Calculated properties

Task: estimate the PBEsol+DMFT result for a neutral iron antisite on the magnesium site in Ga2Ir2FeTi2Mg (space group No. 115) (32 atoms per supercell).
Answer: max. long-lived d moment (PM state) 0.861 Bohr magnetons and largest equal-time local magnetic moment of any d shell 1.874 Bohr magnetons

Task: estimate the rev-vdW-DF2 result for a bismuth atom occupying a selenium lattice site in CsPSSe2 (space group No. 71) (substitution level 1/16).
Answer: total spin moment ms of the cell 0.999 Bohr magnetons and largest local magnetic moment (spin contribution) 0.352 Bohr magnetons